First-principles data

r2SCAN shifted to the HSE06 gap run on CaY2HfO6 (R3) finished: refractive index at long wavelengths = 1.91, electronic permittivity = 3.64, refractive index at 589 nm = 1.94, birefringence at long wavelengths = 0.042, birefringence at 589 nm = 0.045, Abbe number = 46
r2SCAN+rVV10 shifted to the HSE06 gap run on KAgTiBr₆ (#163) finished: refractive index at long wavelengths = 2.09, electronic permittivity = 4.37, refractive index at 589 nm = 2.74, birefringence at long wavelengths = 0.112, birefringence at 589 nm = 0.707, onset of direct absorption at 1 per μm = 2.09 eV
r2SCAN shifted to the HSE06 gap run on CsK2IrH6 (Fm-3m) finished: refractive index at long wavelengths = 1.84, electronic permittivity = 3.39, refractive index at 589 nm = 1.89, Abbe number = 25, onset of direct absorption at 1 per μm = 4.98 eV, calculated onset above band gap = 0.25 eV
r2SCAN+rVV10 shifted to the HSE06 gap run on Na₂Ge₂Se₅ (#33) finished: refractive index at long wavelengths = 2.44, electronic permittivity = 5.96, refractive index at 589 nm = 2.68, birefringence at long wavelengths = 0.111, birefringence at 589 nm = 0.154, onset of direct absorption at 1 per μm = 2.48 eV
r2SCAN shifted to the HSE06 gap run on Pu2PoO6 (P-3m1) finished: refractive index at long wavelengths = 2.40, electronic permittivity = 5.76, refractive index at 589 nm = 2.51, birefringence at long wavelengths = 0.114, birefringence at 589 nm = 0.152, Abbe number = 15
r2SCAN+rVV10 shifted to the HSE06 gap run on Pb15TiO17 (Pmm2) finished: refractive index at long wavelengths = 2.44, electronic permittivity = 5.93, refractive index at 589 nm = 2.58, birefringence at long wavelengths = 0.096, birefringence at 589 nm = 0.121, onset of direct absorption at 1 per μm = 3.32 eV
r2SCAN shifted to the HSE06 gap run on SrEu(OH)₂I₂ (#8) finished: refractive index at long wavelengths = 1.80, electronic permittivity = 3.23, refractive index at 589 nm = 1.84, birefringence at long wavelengths = 0.022, birefringence at 589 nm = 0.022, Abbe number = 22
r2SCAN shifted to the HSE06 gap run on RbZn2(BO3)Cl2 (R32) finished: refractive index at long wavelengths = 1.55, electronic permittivity = 2.39, refractive index at 589 nm = 1.56, birefringence at long wavelengths = 0.015, birefringence at 589 nm = 0.017, Abbe number = 54
r2SCAN shifted to the HSE06 gap run on MgPtO₃ (#63) finished: refractive index at long wavelengths = 2.42, electronic permittivity = 5.85, refractive index at 589 nm = 2.53, birefringence at long wavelengths = 0.173, birefringence at 589 nm = 0.190, Abbe number = 17
r2SCAN shifted to the HSE06 gap run on AgBi₂VO₆ (#146) finished: refractive index at long wavelengths = 2.56, electronic permittivity = 6.56, refractive index at 589 nm = 2.81, birefringence at long wavelengths = 0.291, birefringence at 589 nm = 0.449, Abbe number = 5.4
r2SCAN+rVV10 shifted to the HSE06 gap run on CsK2MgBr5 (Immm) finished: refractive index at long wavelengths = 1.69, electronic permittivity = 2.85, refractive index at 589 nm = 1.72, birefringence at long wavelengths = 0.006, birefringence at 589 nm = 0.006, Abbe number = 37
r2SCAN shifted to the HSE06 gap run on BaZr(AsO₄)₂ (#147) finished: refractive index at long wavelengths = 1.75, electronic permittivity = 3.07, refractive index at 589 nm = 1.78, birefringence at long wavelengths = 0.033, birefringence at 589 nm = 0.034, Abbe number = 47